Computed values

With HSE06, we obtain for tetragonal Sc₂Rh₄PbAl in P4/mmm a calculated bandgap of 0.00 eV.

Calculations on orthorhombic Nb₁₁Mo in Immm (on the lattice of V11Mo) with HSE12s (remark: doubtful: it relaxed to a cell whose proportions differ from the given one's by over 8%) yield a calculated bandgap of 0.00 eV.

Calculations on NiCu5Al4 in P3m1 with HISS yield a calculated bandgap of 0.00 eV.

With RS-DDH, we obtain for tetragonal SrPbMo₂O₈ in I4̄ (+1.6% uniaxial strain along [001]) a calculated bandgap of 5.04 eV.

Calculations on monoclinic MgSiO₃ in P2₁/c (+3% biaxial strain in the (100) plane, other dimensions held) with DD-PBE0 yield a calculated bandgap of 8.38 eV. Experimentally, unstrained MgSiO3 (enstatite, Pbca) has a band gap of 8.8 eV (300 K, normal-incidence specular reflectance).

With HSE06, we obtain for trigonal WTi₂S₂Se₂Te₂ in P3m1 (on the lattice of WMo2S2Se2Te2) a calculated bandgap of 0.00 eV.

Calculations on BaHfSn2O6 in P4mm with HSE06 yield a calculated bandgap of 3.86 eV.

Calculations on La2NiAlO6 in R-3 (spins alternating (10-10) planes) with HISS yield a calculated bandgap of 3.11 eV.

With r2SCANh, we obtain for orthorhombic SrNb₆O₁₆ in Amm2 a calculated bandgap of 3.01 eV.

With HSE06, we obtain for orthorhombic Cs₃NaPd₂H₄ in Amm2 a calculated bandgap of 0.95 eV.

With HSE06+D3, we obtain for CdI2-type NiO₂ (+1.12% shear strain between [11-20] and [1-100]) (remark: doubtful: the k-points may have missed a band edge, or a crossing of bands) a calculated bandgap of 2.63 eV.

Calculations on cubic Y₃Tl in Pm3̄m (+0.75% biaxial strain in the (111) plane) with OFR2 yield a calculated bandgap of 0.00 eV.

Calculations on monoclinic Ti₈C₂N₃ in C2/m (at 12 GPa) with HSE06 yield a calculated bandgap of 0.00 eV.

Calculations on CsSbN2 in Fd-3m (at 2 GPa) with GW (G0W0@HSE06) yield a calculated bandgap of 2.29 eV.

Calculations on tetragonal Ag₂AlBO₄ in I4̄ with SCAN0 yield a calculated bandgap of 3.46 eV.

With BLYP, we obtain for orthorhombic Pb₂MgZnTe₄ in Pmmm a calculated bandgap of 0.00 eV.